First-principles data

DFT (r2SCAN) gives La2AgZn4Al3 (space group P-4m2) a V/N of 20.2 A^3/atom. DFT (r2SCAN) gives BaY₂MnS₅ (barium yttrium manganese sulfide) (space group I4/mcm) an electron band mass of 0.57 mₑ. DFT (r2SCAN) gives La2Pt2Zn3 (space group C2/m) a DOS at the Fermi level of 0.45 per eV per atom. DFT (r2SCAN) predicts that La4Sn2P (space group C2/m) (remark: metallic, and in good metals electrons carry most of the heat) has a B/G ratio of 1.77, a longitudinal sound velocity vL of 3.83 km s⁻¹, a S-wave velocity VS of 2.18 km s⁻¹, a vm of 2.42 km s⁻¹, a Debye temperature (ΘD) of 227 K and a κ_min of 0.45 W m⁻¹ K⁻¹.